Calculated properties

Task: estimate the r2SCAN result for CsFeRuAs$_{2}$ (No. 119).
Answer: atomic volume 23 Å^3/atom